First-principles data

Crystal & Symmetry & Case & Theory & Result \\
\hline
Co3PtPd2 & C2/m & (100) surface, 21.9 Å film & DFT-HSE06 & density of electronic states g(E) within roughly 0.2 eV on either side of the Fermi level 0.314 states/eV per atom; DOS spin polarization near E$_F$ -23.06 %; maximum local spin moment 2.396 μ_B \\
Nb5IrRh4 & P4/mmm & (110) surface, 6.0 Å film & DFT-PBEsol & density of electronic states g(E) within roughly 0.2 eV on either side of the Fermi level 1.043 states/eV per atom \\
intermetallic WCo$_2$Ni & - & (100) film, about 9 Å thick ({110} on the underlying tetragonal axes) & GAM & density of electronic states g(E) within roughly 0.2 eV on either side of the Fermi level 1.438 states/eV per atom \\
intermetallic Ba$_2$NiCu & R3m & - & SOGGA & density of electronic states g(E) within roughly 0.2 eV on either side of the Fermi level 1.010 states/eV per atom; ⟨v$_F$⟩ 2.670 10⁵ m/s \\
scandium copper boride (ScCuB) & Cmcm & - & DFT-r2SCAN & density of electronic states g(E) within roughly 0.2 eV on either side of the Fermi level 0.326 states/eV per atom \\
La3PSe2 & Immm & (001) surface, 19.2 Å film & DFT-PBEsol & density of electronic states g(E) within roughly 0.2 eV on either side of the Fermi level 0.453 states/eV per atom \\
hafnium zirconium niobium nitride (HfZr$_2$NbN$_4$) & P4/mmm & (110)-oriented surface, 11.2 Å film & r2SCAN+D3(BJ)-ATM & density of electronic states g(E) within roughly 0.2 eV on either side of the Fermi level 0.325 states/eV per atom \\
BaAg2 & P6/mmm & (11-20) surface, 12.0 Å film & DFT-HSE06 & density of electronic states g(E) within roughly 0.2 eV on either side of the Fermi level 0.312 states/eV per atom \\